{"compound": "single iridium atom on the (100) face of molybdenum", "method": "transition-state theory on PBEsol", "remark": "the same calculation in r2SCAN+rVV10 missed its lab check on barriers", "site-to-site jump frequency per path along the easiest direction at 25 °C [s⁻¹]": 1.8e-12, "site-to-site jump frequency per path along the easiest direction at 100 °C [s⁻¹]": 1.2e-07, "site-to-site jump frequency per path along the easiest direction at 250 °C [s⁻¹]": 0.039, "site-to-site jump frequency per path along the easiest direction at 400 °C [s⁻¹]": 44}
{"compound": "single palladium atom on the (100) face of copper", "method": "transition-state theory on RPBE with r2SCAN+rVV10's prefactor", "remark": "the same calculation in r2SCAN+rVV10 missed its lab check on barriers", "site-to-site jump frequency per path along the easiest direction at 25 °C [s⁻¹]": 37, "site-to-site jump frequency per path along the easiest direction at 100 °C [s⁻¹]": 5800, "site-to-site jump frequency per path along the easiest direction at 250 °C [s⁻¹]": 1.8e+06, "site-to-site jump frequency per path along the easiest direction at 400 °C [s⁻¹]": 4.5e+07}
{"compound": "single Mo atom adsorbed on the Pt(111) surface at 1/4 ML Cl coverage", "method": "transition-state theory on r2SCAN+rVV10", "remark": "not checked against measurements; it has partly or wholly broken a bond of the surface; the program warned about an electronic state; the slab's magnetism may be an artefact; the clean slab's structure differs between functionals; the added element's arrangement is assumed; the prefactor is assumed, and may be tenfold off", "site-to-site jump frequency per path along the easiest direction at 25 °C [s⁻¹]": 320000, "site-to-site jump frequency per path along the easiest direction at 100 °C [s⁻¹]": 1.2e+07, "site-to-site jump frequency per path along the easiest direction at 250 °C [s⁻¹]": 7.7e+08, "site-to-site jump frequency per path along the easiest direction at 400 °C [s⁻¹]": 8.3e+09}
{"compound": "one Al atom adsorbed on the Ir(111) slab with an applied equibiaxial tensile strain of 3%", "method": "transition-state theory on PBEsol with r2SCAN+rVV10's prefactor", "remark": "not checked against measurements", "site-to-site jump frequency per path along the easiest direction at 25 °C [s⁻¹]": 1.2e+07, "site-to-site jump frequency per path along the easiest direction at 100 °C [s⁻¹]": 1.7e+08, "site-to-site jump frequency per path along the easiest direction at 250 °C [s⁻¹]": 3.2e+09, "site-to-site jump frequency per path along the easiest direction at 400 °C [s⁻¹]": 1.7e+10}
{"compound": "a single Al adatom on Co(0001) under 3% of biaxial tension", "method": "transition-state theory on RPBE", "remark": "not checked against measurements; only a scale, as the barrier is under 3 kT", "site-to-site jump frequency per path along the easiest direction at 25 °C [s⁻¹]": 5.6e+11, "site-to-site jump frequency per path along the easiest direction at 100 °C [s⁻¹]": 7.4e+11, "site-to-site jump frequency per path along the easiest direction at 250 °C [s⁻¹]": 1e+12, "site-to-site jump frequency per path along the easiest direction at 400 °C [s⁻¹]": 1.2e+12}
{"compound": "a single P adatom on bare TiN(111), ending in Ti", "method": "transition-state theory on RPBE with rev-vdW-DF2's prefactor", "remark": "the same calculation in r2SCAN+rVV10 missed its lab check on barriers; the program warned about an electronic state; the slab's magnetism may be an artefact", "site-to-site jump frequency per path along the easiest direction at 25 °C [s⁻¹]": 2e+09, "site-to-site jump frequency per path along the easiest direction at 100 °C [s⁻¹]": 1e+10, "site-to-site jump frequency per path along the easiest direction at 250 °C [s⁻¹]": 6.7e+10, "site-to-site jump frequency per path along the easiest direction at 400 °C [s⁻¹]": 1.9e+11}
{"compound": "single manganese atom on the (111) face of rhodium", "method": "transition-state theory on r2SCAN+rVV10 with PBEsol's prefactor", "remark": "this method missed its lab check on barriers; the slab's magnetism may be an artefact; only a scale, as the barrier is under 3 kT", "site-to-site jump frequency per path along the easiest direction at 250 °C [s⁻¹]": 1.8e+11, "site-to-site jump frequency per path along the easiest direction at 400 °C [s⁻¹]": 3.1e+11}
{"compound": "isolated Co adatom on Ru(0001) with 25% Au in the top layer", "method": "transition-state theory on RPBE with r2SCAN+rVV10's prefactor", "remark": "not checked against measurements; the added element's arrangement is assumed", "site-to-site jump frequency per path along the easiest direction at 25 °C [s⁻¹]": 0.11, "site-to-site jump frequency per path along the easiest direction at 100 °C [s⁻¹]": 55, "site-to-site jump frequency per path along the easiest direction at 250 °C [s⁻¹]": 64000, "site-to-site jump frequency per path along the easiest direction at 400 °C [s⁻¹]": 3.2e+06}
{"compound": "single Zn adatom on Si(100)-(2×1):Cl (1 Cl per Si dimer atom)", "method": "transition-state theory on rev-vdW-DF2 with r2SCAN+rVV10's prefactor", "remark": "the same calculation in r2SCAN+rVV10 missed its lab check on barriers; it may desorb before it hops", "site-to-site jump frequency per path along the easiest direction at 25 °C [s⁻¹]": 260000, "site-to-site jump frequency per path along the easiest direction at 100 °C [s⁻¹]": 6.9e+06, "site-to-site jump frequency per path along the easiest direction at 250 °C [s⁻¹]": 2.9e+08, "site-to-site jump frequency per path along the easiest direction at 400 °C [s⁻¹]": 2.3e+09}
{"compound": "single zinc atom on the (111) face of aluminum", "method": "transition-state theory on r2SCAN+rVV10", "remark": "this method missed its lab check on barriers; only a scale, as the barrier is under 3 kT", "site-to-site jump frequency per path along the easiest direction at 25 °C [s⁻¹]": 1.4e+11, "site-to-site jump frequency per path along the easiest direction at 100 °C [s⁻¹]": 2.2e+11, "site-to-site jump frequency per path along the easiest direction at 250 °C [s⁻¹]": 3.9e+11, "site-to-site jump frequency per path along the easiest direction at 400 °C [s⁻¹]": 5.3e+11}
{"compound": "a single Cr adatom on Os(0001)", "method": "transition-state theory on r2SCAN+rVV10", "remark": "this method missed its lab check on barriers; functionals disagree on its spin", "site-to-site jump frequency per path along the easiest direction at 25 °C [s⁻¹]": 1.2e+09, "site-to-site jump frequency per path along the easiest direction at 100 °C [s⁻¹]": 5.8e+09, "site-to-site jump frequency per path along the easiest direction at 250 °C [s⁻¹]": 3.4e+10, "site-to-site jump frequency per path along the easiest direction at 400 °C [s⁻¹]": 9e+10}
{"compound": "one Mo atom adsorbed on the Ta(110) slab with an applied equibiaxial tensile strain of 1.5%", "method": "transition-state theory on RPBE with r2SCAN+rVV10's prefactor", "remark": "not checked against measurements", "site-to-site jump frequency per path along the easiest direction at 25 °C [s⁻¹]": 16, "site-to-site jump frequency per path along the easiest direction at 100 °C [s⁻¹]": 3000, "site-to-site jump frequency per path along the easiest direction at 250 °C [s⁻¹]": 1.1e+06, "site-to-site jump frequency per path along the easiest direction at 400 °C [s⁻¹]": 3e+07}
{"compound": "As_1 on clean GaAs(110)", "method": "transition-state theory on rev-vdW-DF2 with r2SCAN+rVV10's prefactor", "remark": "the same calculation in r2SCAN+rVV10 missed its lab check on barriers; a lower route may have been missed", "site-to-site jump frequency per path along the easiest direction at 25 °C [s⁻¹]": 0.0010, "site-to-site jump frequency per path along the easiest direction at 100 °C [s⁻¹]": 1.5, "site-to-site jump frequency per path along the easiest direction at 250 °C [s⁻¹]": 5800, "site-to-site jump frequency per path along the easiest direction at 400 °C [s⁻¹]": 580000}
{"compound": "Hf_1 on clean ZrN(100)", "method": "transition-state theory on r2SCAN+rVV10", "remark": "this method missed its lab check on barriers; the program warned about an electronic state", "site-to-site jump frequency per path along the easiest direction at 25 °C [s⁻¹]": 8.5e-07, "site-to-site jump frequency per path along the easiest direction at 100 °C [s⁻¹]": 0.0040, "site-to-site jump frequency per path along the easiest direction at 250 °C [s⁻¹]": 60, "site-to-site jump frequency per path along the easiest direction at 400 °C [s⁻¹]": 12000}
{"compound": "single chlorine atom on the (100) face of tungsten", "method": "transition-state theory on PBEsol with r2SCAN+rVV10's prefactor", "remark": "the same calculation in r2SCAN+rVV10 missed its lab check on barriers", "site-to-site jump frequency per path along the easiest direction at 25 °C [s⁻¹]": 9.1e+06, "site-to-site jump frequency per path along the easiest direction at 100 °C [s⁻¹]": 1.3e+08, "site-to-site jump frequency per path along the easiest direction at 250 °C [s⁻¹]": 2.8e+09, "site-to-site jump frequency per path along the easiest direction at 400 °C [s⁻¹]": 1.5e+10}
{"compound": "a single H adatom on bare cubic TaN(100), distorted", "method": "transition-state theory on rev-vdW-DF2", "remark": "the same calculation in r2SCAN+rVV10 missed its lab check on barriers; a soft, vacancy-free slab, unlike the real crystal", "site-to-site jump frequency per path along the easiest direction at 25 °C [s⁻¹]": 260, "site-to-site jump frequency per path along the easiest direction at 100 °C [s⁻¹]": 36000, "site-to-site jump frequency per path along the easiest direction at 250 °C [s⁻¹]": 1e+07, "site-to-site jump frequency per path along the easiest direction at 400 °C [s⁻¹]": 2.4e+08}
{"compound": "single silver atom on the (100) face of niobium", "method": "transition-state theory on r2SCAN+rVV10", "remark": "this method missed its lab check on barriers", "site-to-site jump frequency per path along the easiest direction at 25 °C [s⁻¹]": 1800, "site-to-site jump frequency per path along the easiest direction at 100 °C [s⁻¹]": 110000, "site-to-site jump frequency per path along the easiest direction at 250 °C [s⁻¹]": 1.3e+07, "site-to-site jump frequency per path along the easiest direction at 400 °C [s⁻¹]": 1.8e+08}
{"compound": "single gallium atom on the (111) face of gold", "method": "transition-state theory on r2SCAN+rVV10", "remark": "this method missed its lab check on barriers; only a scale, as the barrier is under 3 kT", "site-to-site jump frequency per path along the easiest direction at 100 °C [s⁻¹]": 1.1e+11, "site-to-site jump frequency per path along the easiest direction at 250 °C [s⁻¹]": 2.4e+11, "site-to-site jump frequency per path along the easiest direction at 400 °C [s⁻¹]": 3.7e+11}
{"compound": "isolated Pb atom on a single MoSe2 layer", "method": "transition-state theory on HSE06//r2SCAN+rVV10", "remark": "the same calculation in r2SCAN+rVV10 missed its lab check on barriers; the prefactor is assumed, and may be tenfold off; only a scale, as the barrier is under 3 kT", "site-to-site jump frequency per path along the easiest direction at 400 °C [s⁻¹]": 1.1e+12}
{"compound": "one Zn atom adsorbed on clean p(2×2)-reconstructed Ge(100) with asymmetric dimers", "method": "transition-state theory on HSE06//r2SCAN+rVV10 with r2SCAN+rVV10's prefactor", "remark": "the same calculation in r2SCAN+rVV10 missed its lab check on barriers", "site-to-site jump frequency per path along the easiest direction at 25 °C [s⁻¹]": 50000, "site-to-site jump frequency per path along the easiest direction at 100 °C [s⁻¹]": 1.9e+06, "site-to-site jump frequency per path along the easiest direction at 250 °C [s⁻¹]": 1.2e+08, "site-to-site jump frequency per path along the easiest direction at 400 °C [s⁻¹]": 1.2e+09}
{"compound": "atomic S on a single PtS2 sheet (1T polytype, isolated adatom)", "method": "transition-state theory on r2SCAN+rVV10", "remark": "this method missed its lab check on barriers; the program warned about an electronic state; the prefactor is assumed, and may be tenfold off", "site-to-site jump frequency per path along the easiest direction at 25 °C [s⁻¹]": 3.2e-12, "site-to-site jump frequency per path along the easiest direction at 100 °C [s⁻¹]": 3e-07, "site-to-site jump frequency per path along the easiest direction at 250 °C [s⁻¹]": 0.16, "site-to-site jump frequency per path along the easiest direction at 400 °C [s⁻¹]": 240}
{"compound": "single osmium atom on the (111) face of silver", "method": "transition-state theory on r2SCAN+rVV10", "remark": "this method missed its lab check on barriers; only a scale, as the barrier is under 3 kT", "site-to-site jump frequency per path along the easiest direction at 25 °C [s⁻¹]": 1.6e+11, "site-to-site jump frequency per path along the easiest direction at 100 °C [s⁻¹]": 2.5e+11, "site-to-site jump frequency per path along the easiest direction at 250 °C [s⁻¹]": 4.1e+11, "site-to-site jump frequency per path along the easiest direction at 400 °C [s⁻¹]": 5.4e+11}
{"compound": "atomic Al on a single HfSe2 sheet (1T polytype, isolated adatom)", "method": "transition-state theory on HSE06//r2SCAN+rVV10 with r2SCAN+rVV10's prefactor", "remark": "the same calculation in r2SCAN+rVV10 missed its lab check on barriers; the program warned about an electronic state; may depend on the cell and k-mesh; only a scale, as the barrier is under 3 kT", "site-to-site jump frequency per path along the easiest direction at 400 °C [s⁻¹]": 1.9e+11}